Crystal, Case, Method, Remark, Reaction energy (each species adsorbed separately) [eV]
reaction cyclo[C(CH2CH3)CHCH(O)CHCHCH]* → PhEt* + O* on Mo(111), PhEt: ethylbenzene, rev-vdW-DF2, not checked against measurements, -1.14